Calculated properties

rev-vdW-DF2 gives the band of the scissor of CH2 bonded to C and Si (one mode per cell) at the reacting site after the step O-H* + Si(nPr)Cl3 → O-Si(nPr)Cl2* + HCl on (0001)-oriented α-Al2O3 with a hydroxylated surface (15.3 bridging OH sites/nm²) (1.4 nm² cell) (remark: such values missed their lab check in r2SCAN+rVV10; the product may have lower forms) a harmonic frequency of 1397 cm-1. r2SCAN on r2SCAN+rVV10 geometries predicts that the reaction Ta-O + H2S → Ta-SH + H-O of one molecule with one Ta-O bond in amorphous Ta2O5 (at one 1.94 Å bond picked for a low product, with the attacked Ta bonded to 6 O, and the leaving O to 2 Ta at an angle of 133° to the bond) (remark: not checked against measurements; a learned potential made the glass; other bonds change too; the search is unsure in glasses with a metal) has an energy of the pre-reaction complex relative to the gas-phase molecule and the bare glass of 0.57 eV. optB88-vdW//rev-vdW-DF2 gives Si2H6* + Br* → SiH3SiH2* + HBr* on ScSi(010) (axes c < a < b) with mixed Sc/Si termination (remark: not checked against measurements) a reaction energy for separately adsorbed reactants and products of 2.31 eV. rev-vdW-DF2 predicts that the reaction N2H4* → NH2NH* + H* on Rh(211) precovered with 1.7 (Cp) per nm² (1.78 nm² cell) (remark: the search may have missed a lower arrangement of the layer) has a d_TS(N-H), breaking bond of 1.57 Å, an absolute value of the transition-state imaginary frequency, frozen slab of 828 cm-1, a total net Bader charge of the adsorbed species in the TS geometry of -0.05 e and a ZPE(TS) − ZPE(reactant state) of -0.25 eV. DFT-HSE06 gives interstitial Ag in rutile GeO2 [P42/mnm] (with the pure elements as reservoirs) (remark: a lower state may be missing; not checked against measurements) a formation energy with the Fermi level at midgap of 6.71 eV, a lowest-formation-energy charge state at midgap of 1 e, a defect formation energy of the +3 charge state for E_F at the valence band edge of 2.51 eV, a defect formation energy of the +2 charge state for E_F at the valence band edge of 3.18 eV and a defect formation energy of the +1 charge state for E_F at the valence band edge of 4.82 eV. r2SCAN+rVV10//rev-vdW-DF2 gives (CH3)2NNH2* → N(CH3)2* + NH2* on NH/Ru(0001) (NH precoverage = 9.8 nm⁻²) (1.02 nm² cell) (remark: the same calculation in rev-vdW-DF2 missed its lab check on clean surfaces' barriers; the layer rearranges into a higher form than its reference, and a lower one may exist) a forward activation barrier from the adsorbed reactant of 0.61 eV. HSE06 on r2SCAN geometries gives a Zn atom (bonded to 4 O; 2.08 Å from the defect) at an O vacancy with one H 3.8 Å away (charge -1; as H on metal; the missing O was bonded to 2 Ga and 1 Zn; the metals nearest to the vacant site are Zn at 1.7 Å, Ga at 1.8 Å, Zn at 2.1 Å, Zn at 2.4 Å and Zn at 2.8 Å) in amorphous ternary oxide containing gallium and zinc in a mole ratio of 1 to 2 (remark: such values missed their lab check; a learned potential made the glass; metals trap two of the electrons, and in HSE06 such forms are almost never as stable as charge +1) a nuclear quadrupole coupling constant C_Q of ⁶⁷Zn of 11.6 MHz. LAK on r2SCAN geometries gives a Zn atom (bonded to 4 O; 3.58 Å from the defect) at an O vacancy holding one H (charge -1; as H on metal; the missing O was bonded to 2 Ga and 1 Zn; nearest metals Ga at 1.7 Å, Zn at 1.9 Å, Ga at 2.5 Å, Zn at 3.2 Å and Ga at 3.3 Å) in amorphous indium gallium zinc oxide with an atomic ratio of In:Ga:Zn = 1:3:6 (remark: such values missed their lab check; a learned potential made the glass; it may ionize in a larger cell; metals trap two of the electrons, and in HSE06 such forms are almost never as stable as charge +1) a nuclear quadrupole coupling constant C_Q of ⁶⁷Zn of -19.7 MHz. r2SCAN ΔSCF on r2SCAN+rVV10 geometries predicts that an N atom (in C6H18N3Ta; bonded to 2 C and Ta; one of 3 alike) of the adsorbed product of the step O-Ta(NMe2)4* + H → O-Ta(NMe2)3* + HNMe2 (earlier: Ta(NMe2)5 binds at O-H and loses NMe2 as HNMe2) on α-cristobalite SiO2(101) with 4.9 single silanols per nm² (coverage 0.61 per nm²) (remark: its lab check passed, but had no case like this; the product may have lower forms) has a N 1s binding energy (referenced to the vacuum level of the adsorbate-free surface, calibrated to one measured line) of 403.72 eV. rev-vdW-DF2 on r2SCAN+rVV10 geometries gives one Cl atom on free-standing graphene with a divacancy whose 4 rim atoms are replaced by N and O in turn (at the transition state for passing through) (remark: bonds of the sheet break open) a total magnetization of 0.00 μ_B. RPBE on rescaled PBEsol geometries predicts that the [-111]-oriented step edge on the (211) face of W [Im-3m] (unreconstructed, one layer high, from the vicinal (523) surface with terraces 11.2 Å wide) (remark: the same calculation in r2SCAN+rVV10 missed its lab check; not converged with the slab's thickness or the k-mesh) has an energy to form one repeat length of step edge of 169 meV and a ledge energy per unit length of 61.0 meV/Å. r2SCAN+rVV10 gives the band of the symmetric C-H stretch of CH2 bonded to C and Ga (one mode per cell) at the reacting site after the step O-H* + GaEt3 → O-GaEt2* + C2H6 on HfO2(-111) (monoclinic, hydroxylated, terminal OH 2.3/nm², bridging OH 2.3/nm²) (1.3 nm² cell) (remark: such values missed their lab check in r2SCAN+rVV10; the product may have lower forms) a harmonic frequency of 2998 cm-1, a Morse estimate of the anharmonic vibrational wave number of 2864 cm-1 and a harmonic frequency ω of the deuterated analog (D for H) of 2179 cm-1. r2SCAN with half a core hole predicts that an O atom (neighbours Ga at 1.83 Å (which has 4 O), Zn at 2.06 Å (4 O), In at 2.14 Å (5 O), Zn at 2.16 Å (5 O); 2.58 Å from the defect) at an O vacancy (charge +2; the missing O was bonded to 2 In and 1 Ga; nearest metals In at 2.2 Å, Ga at 2.3 Å, In at 2.6 Å, In at 3.0 Å and Ga at 3.4 Å) in amorphous indium gallium zinc oxide with an atomic ratio of In:Ga:Zn = 3:2:1 (remark: such values missed their lab check; a learned potential made the glass) has an O K-edge onset energy relative to that of the same atom in the defect-free cell of -0.66 eV and an O K-edge absorption centroid shift relative to the same atom without the defect of -0.28 eV. LAK ΔSCF on r2SCAN geometries predicts that a Zn atom (neighbours O at 1.89, 2.00, 2.01 and 2.14 Å; nearest metal Ga at 2.97 Å; 2.6 Å from the defect) at interstitial H (charge +1; as a hydroxyl; nearest metals Zn at 2.6 Å, Zn at 2.6 Å, Zn at 2.7 Å, Zn at 3.1 Å and Ga at 3.4 Å) in amorphous ternary oxide containing gallium and zinc in a mole ratio of 1 to 5 (remark: not checked against measurements; a learned potential made the glass; includes a lasting rearrangement of the glass; without the cell's charged background, about 0.2 eV higher per unit of positive charge) has a Zn 2p chemical shift in binding energy, referenced to the average of all Zn sites in the defect-free film of 0.40 eV. DFT-r2SCAN gives h-BN-like GaN with 4.17% Cr substitution on the cation sublattice, layers constrained to be planar (stress-free, one quasi-random Ga46Cr2N48 cell) (remark: not checked against measurements) a lattice parameter a of 3.312 Å and a c lattice parameter of 4.711 Å. transition-state theory on HSE06-D3(BJ)//r2SCAN+rVV10 gives the reaction C2H5* + H* → C2H6(g) (recombinative desorption) at two bonded surface atoms (Al-C2H5 and N-H) on (11-20)-oriented AlN surface, otherwise free of adsorbates (1.07 nm² cell) (remark: r2SCAN+rVV10 missed its lab check on barriers) a decimal log of the per-second rate constant for surmounting the reaction barrier at 1100 °C of 7.6, a decimal log of the per-second rate constant for surmounting the reaction barrier at 1350 °C of 8.4 and a decimal log of the per-second rate constant for surmounting the reaction barrier at 1600 °C of 9.1. r2SCAN-D4//ωB97X-D3(BJ) gives the gas-phase ion-pair formation e⁻ + BCl2(hmds) → BCl2⁻ + hmds⁺ (rearranged) + e⁻ (hmds: bis(trimethylsilyl)amido) (remark: not checked against measurements) a 0 K thermochemical limit for the reaction of 9.90 eV. HISS predicts that the C-N pair (C(Ge)–N(Ge)) in diamond-cubic Ge [Fd-3m] (net spin 0 μB at charge -1 and 1 μB at charge -2, in a metastable form at charge -1) (remark: it has rearranged away from the named sites; one charge is never the lowest (negative U)) has a mass-weighted atomic displacement between the relaxed -1 and -2 charge states of 3.11 amu^½ Å and a largest atomic displacement between the -1 and -2 charge states of 0.15 Å. DFT-r2SCAN gives Cl replacing C adjacent to vanadium replacing Si in 4H-SiC (in its lowest form at each charge) (remark: not checked against measurements) a relaxation volume for q = +2, E_F at the VBM of 13.8 Å3, a relaxation volume in charge state +2 with the Fermi level at the conduction band minimum of 14.5 Å3, a rate of change of the formation energy with equibiaxial tensile strain in (001), charge +2, Fermi level at the top of the valence band of -534 meV/% and a dE_f/dε (uniaxial stress ∥ [100], tensile ε > 0, q = +2, E_F = E_VBM) of -213 meV/%. harmonic transition-state theory on RPBE//rev-vdW-DF2 gives the elementary step cyclo[C(CH2CH3)(SiCl)CHCHCHCH]* → cyclo[C(CH2CH3)(Si)CHCHCHCH]* + Cl* on the Co/Si-terminated CoSi2(110) surface a log10 k_fwd (s⁻¹) at 200 °C of 9.1, a log10 k_fwd (s⁻¹) at 300 °C of 9.9, a log10 k_fwd (s⁻¹) at 400 °C of 10.4 and a log10 of the reverse rate constant in s⁻¹ at 300 °C, per site at unit coverages of 7.2. RPBE on r2SCAN geometries gives vacancy-mediated migration of Ir in AlRu [Pm-3m] (on Al's site, paired with a vacancy of Al) (remark: the same calculation in r2SCAN missed its lab check; an upper bound; the vacancy wasn't relaxed in its final electronic state) an extrinsic diffusion activation energy (fixed vacancy concentration) of 2.76 eV. DFT-r2SCAN predicts that the Ti vacancy in anatase TiO2 (net spin 0 μB at charge -2 and 1 μB at charge -3, in a metastable form at charge -2) (remark: one charge is never the lowest (negative U); one vibration describes it poorly; from an extrapolated curve; such barriers missed their lab check, and real ones can be far lower) has a classical electron trapping barrier from configuration-coordinate potential energy curves, defect charge -2 before capture of 0.46 eV. HSE06 on r2SCAN+rVV10 geometries gives (Lu, F) co-doped anatase TiO2 (1 Lu_Ti + 1 F_O in 16 f.u.) (lowest arrangement found, stress-free, space group Pm) (remark: not checked against measurements; 4f levels left out) a calculated E_g of 3.7 eV. binary-encounter-Bethe (BEB) theory on G0W0 levels//ωB97X-D3(BJ) gives gaseous SiEt2Cl2 (name: dichlorodiethylsilane) (remark: not checked against measurements) a Maxwellian EII rate coefficient at kT_e = 2 eV of 3.5e-16 m³/s, a Maxwellian EII rate coefficient at kT_e = 3 eV of 3.5e-15 m³/s, a Maxwellian EII rate coefficient at kT_e = 5 eV of 2.7e-14 m³/s and a Maxwellian EII rate coefficient at kT_e = 10 eV of 1.5e-13 m³/s. DFT-r2SCAN gives the Sc-vacancy pair (Sc(Zr)–V(O)) in monoclinic ZrO2 (charge -1, on the O site with 4 Zr at 2.15 to 2.27 Å, atom: Zr with 6 O at 2.07 to 2.23 Å, 2.2 Å from the defect) (remark: the vacancy's electrons may be shared out unevenly) a ground-state partial charge on zirconium from Bader analysis of 2.08 e and a shift in the QTAIM atomic charge of Zr from its value in the defect-free crystal of -0.58 e. DD-PBE0 on HSE06 geometries gives the F-Ti pair (F(O)–Ti(Hf)) in ZrHfO4 [Pc] (polar orthorhombic phase, Hf and Zr in alternate (001) planes, charge -1, spin 1, on the O site with 2 Hf and 1 Zr at a mean 2.11 Å, about C1 symmetry, nucleus: Hf with 7 O at 2.06 to 2.29 Å, 3.5 Å from the atom with the most spin) (remark: hardly checked against measurements for such a metal; the isotropic part lacks core polarization) a ¹⁷⁷Hf isotropic hyperfine parameter a_iso of 3.01 MHz and a ¹⁷⁷Hf anisotropic hyperfine parameter b (A∥ = a + 2b) of 0.13 MHz. DD-PBE0 on HSE06 geometries predicts that Be on Ga's site next to P on N's site in wurtzite GaN [P63mc] (charge 0, spin 1/2, about Cs symmetry, nucleus: P with 3 Ga at 2.24 to 2.25 Å and 1 Be at 2.25 Å, part of the defect and with the most spin) has a net unpaired spin inside the atomic Voronoi polyhedron of 0.459 electrons. DFT-HSE06 predicts that Re replacing Ga in beta-Ga2O3 (charge +2, spin 1, on the Ga site with 6 O at a mean 2.00 Å, about C1 symmetry, nucleus: Re with 6 O at 1.88 to 2.05 Å, part of the defect and with the most spin) (remark: transition-metal guests' couplings missed their lab check; the orbital term is left out, and may be large) has an anisotropic ¹⁸⁷Re hyperfine constant b (A∥ = a + 2b) of 120 MHz. DFT-r2SCAN predicts that a free-standing 1.32 nm diameter [001] nanowire of ZrSi2 [Cmcm] (30 atoms per repeat, as Zr10Si20) (remark: this method missed its lab check on elements' work functions) has an electron work function of 3.68 eV. G0W0@ωB97X-D3(BJ)//ωB97X-D3(BJ) gives gaseous Au(PMe3) (name: (trimethylphosphine)gold) (remark: not checked against measurements) a binding energy of the occupied level numbered 7 from the HOMO, degenerate sets counted once of 12.3 eV, a binding energy of the occupied level numbered 8 from the HOMO, degenerate sets counted once of 12.6 eV, a binding energy of the occupied level numbered 9 from the HOMO, degenerate sets counted once of 14.4 eV, a binding energy of the occupied level numbered 10 from the HOMO, degenerate sets counted once of 14.8 eV, a binding energy of the occupied level numbered 11 from the HOMO, degenerate sets counted once of 15.5 eV and a binding energy of the occupied level numbered 12 from the HOMO, degenerate sets counted once of 15.9 eV. DFT-HSE06 predicts that a single Si vacancy in the near-interface region of Al2O3 on (001)-oriented Si (0.2 Å into the Si from interface 1, the upper (001) face of Si against Al2O3, at a site bonded to 2 O + 2 Si) (remark: one site in one model; one charge is only metastable; includes a wider rearrangement of the stack; its rebonding leaves an atom further out short of a bond; not converged with the cell's size; this method missed its lab check; includes rebonding) has a vertical transition level relative to the Si valence band maximum, q = -1 → 0 of 0.93 eV, a relaxation energy after the vertical transition from charge -1 to 0 of 0.80 eV and a ΔQ between the relaxed geometries of charge states 0 and -1 of 29.2 amu^½ Å. r2SCAN ΔSCF on r2SCAN+rVV10 geometries gives a Ru atom (bonded to 4 O) of intact adsorbed RuO4 on InP(110) (clean surface) (coverage 0.68 per nm²) (remark: not checked against measurements; partly dissociated, with a bond stretched by over 18%; at best metastable, as a reacted form is lower; less sure, as electrons probably drifted into a level that the hole pulls down; less sure for a transition metal in a compound) a XPS chemical shift of Ru 3d5/2 vs. Ru bonded to 4 O in RuO4(g) of -8.71 eV and an electronic relaxation part of the ruthenium 3d5/2 XPS shift, referenced to Ru attached to 4 O in RuO4 vapour of -3.44 eV.